Computed values

Formula, Symmetry, System, Functional, Remark, Result
wurtzite AlN, -, "Ga_Al–Li_Al center, charge 0, spin 1, about Cs symmetry, nucleus: N with 3 Al at 1.89 to 1.92 Å and 1 Li at 2.21 Å, with the most spin", HSE06, -, p-orbital spin population in the atom's PAW sphere 0.492 electrons
amorphous Ga-Zn-O with Ga:Zn = 5:1, -, "Ga atom (bonded to 4 O; 3.55 Å from the defect) at an O vacancy holding one H (charge -1; as H on metal; the missing O was bonded to 3 Ga; nearest metals Ga at 1.6 Å, Ga at 1.7 Å, Ga at 2.1 Å, Ga at 3.2 Å and Ga at 3.6 Å)", HSE06 on r2SCAN geometries, such values missed their lab check; a learned potential made the glass; metals trap two of the electrons, ⁷¹Ga quadrupole coupling C_Q (eQV_zz/h) 17.8 MHz
VN, P-6m2, "Os migration by the vacancy mechanism, on V's site, paired with a vacancy of V", RPBE on r2SCAN geometries, the same calculation in r2SCAN missed its lab check, diffusion activation energy at constant vacancy concentration 2.24 eV
N vacancy near the interface of a SiO2 layer on the polar faces of Al0.25Ga0.75N, -, "Al0.25Ga0.75N side of interface 2, the N-face (000-1) of Al0.25Ga0.75N facing SiO2, 5.8 Å in, 2 Al and 2 Ga neighbours", TASK, one site in one model; includes a wider rearrangement of the stack; the same calculation in HSE06 missed its lab check, +1/0 CTL relative to the Al0.25Ga0.75N VBM 2.95 eV; 0/-1 CTL relative to the Al0.25Ga0.75N VBM 3.17 eV
a free-standing (0001) film of 7 cation layers cut from wurtzite (P63mc) AlN, -, "2×2 cell, with 3 × (OH⁻ added on the positive face and H⁺ added on the negative face), doped with 1 Sc for Al per 33 Å² cell, dopants in the outermost cation layer at the polarization's negative face", one-shot HSE06 on r2SCAN+rVV10 orbitals and geometries, not checked against measurements, solution energy (taking up rock-salt ScN and giving off wurtzite AlN) 1.514 eV per Sc
"bare tetragonal SrTiO3(001), TiO2-ended", -, "ordered monolayer of the alcohol C12H26O (R-OH → RO* + H*, R = dodecyl, H* on a surface anion), 3.3 molecules per square nanometre, with 1 in the computational cell", rev-vdW-DF2, this kind of calculation missed its lab check, "monolayer height, measured from the uncoated surface's highest atom to the molecules' highest atom with H omitted 10.5 Å"
quartz (SiO2), #154, "Zr_Si–Cu_i center, charge +2, spin 1/2, about C1 symmetry, nucleus: O with 1 Si at 1.65 Å, 1 Zr at 2.03 Å and 1 Cu at 2.05 Å, 2.05 Å from the atom with the most spin", PBEsol on HSE06 geometries, -, Fermi contact hyperfine coupling a_iso of ¹⁷O -36.3 MHz; ¹⁷O anisotropic HFCC A_aniso (A∥ = A_iso + 2A_aniso) -15.2 MHz; C_Q(¹⁷O) 3.80 MHz; site spin magnetisation (Voronoi-cell integration) 0.090 electrons
CaF2, Fm-3m, "interstitial H, charge +1, D2h symmetry, local vibrational mode: the 2nd highest of 3, a bend or wag of H across its bonds to F and F", PBEsol at r2SCAN's lattice, -, harmonic wavenumber ν̃ 1577 cm^-1
Cu, Fm-3m, "ordered alloy with Ge on 1 of 16 Cu sites, neutral Cu15Ge cell of symmetry Im-3m, in tension along [110], other stresses relaxed", r²SCAN, -, transverse strain perpendicular to the loading direction and to [001] at 1% tensile strain 0.1 %; transverse strain perpendicular to the loading direction and to [001] at 2.5% tensile strain 0.4 %; transverse strain perpendicular to the loading direction and to [001] at 5% tensile strain 0.9 %; transverse strain perpendicular to the loading direction and to [001] at 6.2% tensile strain 1.2 %; transverse strain perpendicular to the loading direction and to [001] at 7.5% tensile strain 1.7 %; transverse strain perpendicular to the loading direction and to [001] at 8.1% tensile strain 1.9 %
amorphous In-Zn oxide (In:Zn = 5:1), -, "In atom (bonded to 5 O; to 6 O without the defect; 3.55 Å from the defect) at an O vacancy (charge +2; the missing O was bonded to 3 In and 1 Zn; nearest metals In at 2.2 Å, In at 2.3 Å, Zn at 2.7 Å, In at 2.7 Å and In at 3.4 Å)", r²SCAN, "such values missed their lab check, which had only other elements; a learned potential made the glass; the sign means little, as η is near 1", ¹¹⁵In quadrupolar coupling constant C_Q -276 MHz; EFG asymmetry parameter η 0.99
reaction Al(N(CH3)2)3* + ZrCpCl3* → Al(N(CH3)2)3Cl* + ZrCpCl2* on Al-terminated D023-ZrAl3(110), -, -, RPBE//rev-vdW-DF2, -, E_a relative to separately adsorbed reactants 1.34 eV
HN(CH3)2 adsorbed on Al/Cu-terminated θ-CuAl2(101), -, -, RPBE//rev-vdW-DF2, the same calculation in rev-vdW-DF2 missed its lab check on binding energies, "ΔG_ads (harmonic approximation, 200 °C, 10 Pa) 0.81 eV; ΔG_ads (harmonic approximation, 300 °C, 10 Pa) 1.06 eV; ΔG_ads (harmonic approximation, 400 °C, 10 Pa) 1.30 eV"
P diffusion into the Rh(100) surface, -, "1.7 P atoms/nm², from the most stable surface site to the most stable site 2.15–4.3 Å below the surface", RPBE on rescaled rev-vdW-DF2 geometries, not checked against measurements; the saddle leads to a state with a displaced host atom, overall activation energy (no ZPE) 3.08 eV
gas-phase ligand exchange NbH3Cp2 + Zn(C2H5)2 → NbH2(C2H5)Cp2 + ZnH(C2H5), -, -, r2SCAN-D4//ωB97X-D3(BJ), not checked against measurements, enthalpy change from reactants to products at 298 K 48.1 kJ/mol
"GaN(10-10) fully covered with Ga-NH2 and N-H groups (one NH2 per top Ga, one H per top N)", -, "surface N atom (bonded to H and Ga, and to Hf of the adsorbate; level with the adsorbate-free surface's top heavy atom) beside the adsorbed product of the step N-H* + Hf(NMe2)4 → N-Hf(NMe2)3* + HNMe2, surface coverage 1.01 nm⁻²", r2SCAN ΔSCF on r2SCAN+rVV10 geometries, "its lab check passed, but had no case like this; the product may have lower forms", "N 1s core-level binding energy (CLBE, from the surface's pre-adsorption vacuum level, aligned to one measured peak) 400.36 eV; E_B(N 1s) − E_B(substrate N 1s) -0.71 eV; initial-state component of the N 1s binding energy shift with respect to the substrate line -1.28 eV; final-state (screening) contribution to the N 1s binding energy shift from the substrate line 0.57 eV"
zinc-blende GaP, #216, "Si_Ga–V_Ga center, charge -2, Cs symmetry, local vibrational mode: the 2nd highest of 4", HSE06 at r2SCAN's lattice, -, "harmonic mode frequency ω (64-site supercell, Brillouin zone sampled at one point) 450 cm^-1"
gas-phase abstraction W((CH3)3CN)2(N(CH3)2)2 + OH → W(CH3C(CH2)(CH3)N)((CH3)3CN)(N(CH3)2)2 + H2O, -, -, ωB97M-V//ωB97X-D3(BJ), this method missed its lab check on transition metals' reaction enthalpies, enthalpy change from reactants to products at 298 K -59.2 kJ/mol; free enthalpy of reaction Δ_rG at 100 °C and 1 bar -67.5 kJ/mol; free enthalpy of reaction Δ_rG at 200 °C and 1 bar -70.0 kJ/mol; free enthalpy of reaction Δ_rG at 300 °C and 1 bar -72.5 kJ/mol; free enthalpy of reaction Δ_rG at 400 °C and 1 bar -75.0 kJ/mol
Si0.5Ge0.5(100)-(2×1):Cl (one Cl per dimer atom), -, "etch step (*Ge)(*Si)GeCl2 + HCl(g) → (*Ge)GeCl3 + *SiH (HCl breaking the Ge-Si back bond; once the site has reacted with 1 HCl), at the Ge initially bonded to Cl at 2.17 and 2.18 Å, Si at 2.41 Å and Ge at 2.45 Å, breaking its 2.41 Å bond, 1.22 nm² cell", transition-state theory on r2SCAN+rVV10, this method missed its lab check on barriers; a lower path may exist; includes the strain of a crowded layer; one random arrangement of the alloy, "log10 reaction rate (s⁻¹ per free site, from gas, 1 Torr, 25 °C) -22.8; log10 reaction rate (s⁻¹ per free site, from gas, 1 Torr, 250 °C) -11.9; log10 reaction rate (s⁻¹ per free site, from gas, 1 Torr, 600 °C) -6.0; log10 of the rate constant in s⁻¹ for reaction from the adsorbed state at 25 °C -16.8; log10 of the rate constant in s⁻¹ for reaction from the adsorbed state at 250 °C -4.8"
hydrolysis of Si(OH)3–NHSi(CH3)3 (a cluster mimicking SiCN) at the Si–N bond promoted by H3PO4(aq), -, "associative pathway, 3 additional explicit waters, etchant concentration 1 mol/L", B3LYP-D4/C-PCM, this method missed its lab check; ωB97M-V's Si-N barriers are far below those from measured etch rates, rise in G at 25 °C evaluated between the same two points as the ωB97M-V barrier 48.4 kJ/mol
Ga3AlP4, P-43m, "interstitial Cl, an ordered alloy, with the pure elements as reservoirs", rev-vdW-DF2 with HSE06 band edges, a lower state may be missing; not checked against measurements, defect formation energy with E_F halfway between the VBM and CBM 2.29 eV; lowest-formation-energy charge state at midgap 1 e
monoclinic HfO2, P21/c, "C on O's site next to Y on Hf's site, in its lowest form at each charge", HSE06, not checked against measurements, (3+/2+) CTL above the VBM 2.63 eV; ∂(ε(+3/+2) − E_VBM)/∂P -24 meV/GPa; pressure coefficient of E_C − ε(+3/+2) 24 meV/GPa
"initially bare CoSi2(111), ending in a Si-Co-Si trilayer, after adsorbing 3.6 N per nm²", -, "reaction NH3(g) → N(surface) + 3/2 H2(g), 1.10 nm² cell", rev-vdW-DF2//r2SCAN+rVV10, "not checked against measurements; a rebuilt layer, which a real surface needn't reach; this coverage is unstable against its neighbours, or a lower structure was missed", average reaction energy from zero to this coverage 0.54 eV
"B in the Si dangling-bond site backed by two Si and one O, near the interface between HfSiO4 and Si(001)", -, "depth 0.6 Å in the Si, lower (001) face against HfSiO4, interface 2", HSE06, one site in one model; not checked against measurements, passivation reaction energy (negative if exothermic) exchanging atoms with α-rhombohedral B and Si (Fermi level at mid-gap of Si) -0.44 eV
3C-SiC, #216, "B_C–B_Si center, 3C polytype, charge +1, spin 1/2, about Cs symmetry, nucleus: B with 3 C at 1.64 Å, part of the defect, 2.51 Å from the atom with the most spin", HSE06, probably depends on the cell's size; in a test radical the isotropic part was over 25% off the all-electron value, principal ¹¹B hyperfine coupling constant of smallest magnitude -1.41 MHz; intermediate-magnitude principal value of A(¹¹B) -1.83 MHz; principal ¹¹B hyperfine coupling constant with the largest absolute value -3.12 MHz; core contribution to A_iso(¹¹B) -0.60 MHz
the gas-phase ligand exchange Al(CH3)2Cl + GeH4 → AlH(CH3)Cl + GeH3CH3, -, -, transition-state theory with Eckart tunneling on PW6B95-D3(BJ)//ωB97X-D3(BJ), not checked against measurements, log₁₀[k_∞(100 °C)/(cm³ molec⁻¹ s⁻¹)] -30.2; log₁₀[k_∞(200 °C)/(cm³ molec⁻¹ s⁻¹)] -26.7; log₁₀[k_∞(300 °C)/(cm³ molec⁻¹ s⁻¹)] -24.4; log₁₀[k_∞(400 °C)/(cm³ molec⁻¹ s⁻¹)] -22.8
amorphous In-Zn-O with In:Zn = 1:1, -, "O atom (bonded to 2 In and 2 Zn; 3.69 Å from the defect) at an O vacancy with one H 3.6 Å away (charge -1; as H on metal; the missing O was bonded to 1 In and 3 Zn; the metals nearest to the vacant site are In at 2.0 Å, Zn at 2.1 Å, In at 2.4 Å, In at 2.6 Å and Zn at 3.1 Å)", r²SCAN, "not checked against measurements; a learned potential made the glass; it may ionize in a larger cell; metals trap two of the electrons, and in HSE06 such forms are almost never as stable as charge +1; without the cell's charged background, about 0.2 eV higher per unit of positive charge; with the core hole its sign may differ", "ΔE_B(O 1s, initial state) with respect to the pristine-film O average 0.18 eV; O 1s binding energy shift in the initial-state approximation, relative to the same atom without the defect -0.15 eV"
gaseous As(NH2)3, -, name: triaminoarsine, binary-encounter-Bethe (BEB) theory on G0W0 levels//ωB97X-D3(BJ), this method missed its lab check, total electron-impact ionization cross section at the peak 12.6 Å²
amorphous In-Ga oxide (In:Ga = 2:1), -, "O atom (bonded to 3 In and 1 Ga; 3.58 Å from the defect) at an O vacancy (charge +2; the missing O was bonded to 2 In and 2 Ga; nearest metals In at 1.8 Å, Ga at 2.1 Å, In at 2.2 Å, Ga at 2.6 Å and Ga at 3.4 Å)", LAK on r2SCAN geometries, such values missed their lab check; a learned potential made the glass; includes a lasting rearrangement of the glass, oxygen-17 quadrupolar coupling C_Q -1.65 MHz
polar orthorhombic Hf0.5Zr0.5O2 (space group Pca2_1) with 3.12% of the cations replaced by Si and 3.12% by Ce, -, "no applied stress, one SQS realization with cell contents Hf15Zr15SiCeO64", r²SCAN, -, "mean static dielectric constant at fixed strain 24.4; ε_11^S (static, a = long axis) 21.2; constant-strain static dielectric constant, b-axis component 25.8; static dielectric constant parallel to the polarization axis c at constant strain 26.2"
zinc-blende GaAs, -, "As_Ga–Te_As center, charge 0, spin 1/2, about C3v symmetry, nucleus: As with 4 Ga at 2.44 to 2.45 Å, 5.53 Å from the atom with the most spin, mean of 3 alike", DD-PBE0 on HSE06 geometries, -, C_Q(⁷⁵As) -12.1 MHz; site spin magnetisation (Voronoi-cell integration) 0.013 electrons
unsupported (100) thin film of β-phase (C2/m) Ga2O3 with a thickness of 6 cation layers, -, "hkl referred to a 12.2×3.0×5.8 Å cell, p(2×1) surface cell, clean surfaces, 2 Mg substituting Ga and 1 O vacancy per 35 Å², dopants in cation layer 2", r2SCAN on r2SCAN+rVV10 geometries, the same calculation in r2SCAN+rVV10 missed its lab check, "dopant segregation energy referenced to the mid-film site, negative when segregation is favored -0.113 eV per Mg"
sapphire (Al2O3), -, "C_O–Y_Al center, charge +3, spin 1/2, about C1 symmetry, nucleus: O with 1 C at 1.41 Å, 2 Al at 1.91 to 2.11 Å and 1 Y at 2.39 Å, 1.41 Å from the atom with the most spin", HSE06, -, oxygen-17 hyperfine interaction tensor eigenvalue closest to zero 4.28 MHz; ¹⁷O A-tensor eigenvalue of intermediate magnitude 5.69 MHz; ¹⁷O HFC principal value A_ii (greatest in magnitude) -33.5 MHz; core spin-polarisation contribution to A_iso(¹⁷O) 8.63 MHz